[r²SCAN+rVV10] antipolar orthorhombic (Pbca) Hf0.5Zr0.5O2 with Ge on 6.25% of the cation sites and Ti on 6.25% of the cation sites, stress-free, one quasi-random Hf14Zr14Ge2Ti2O64 cell: mean Bader charge of Ge = 2.49 e, mean Bader charge of Hf = 2.73 e, mean Bader charge of Zr = 2.69 e, mean Bader charge of Ti = 2.35 e, mean Bader charge of O = -1.34 e